r2SCAN gives an O atom (bonded to 1 In, 1 Ga and 2 Zn; 3.68 Å from the defect) at an O vacancy (charge +2; the missing O was bonded to 2 In and 1 Zn; nearest metals Zn at 2.0 Å, In at 2.1 Å, In at 2.3 Å, Zn at 2.7 Å and Zn at 3.1 Å) in amorphous InGaZnO4 (remark: such values missed their lab check; a learned potential made the glass; the sign means little, as η is near 1) a quadrupole coupling C_Q of ¹⁷O of 2.30 MHz and a field-gradient asymmetry η of 0.99.